AgCd2AlTe4 (space group I-42m); r2SCAN+rVV10; formation energy from the elements -0.46 eV/atom
Fe5Si2B (space group I4/mcm), (110)-oriented surface; r²SCAN; E_surf 2.19 J/m^2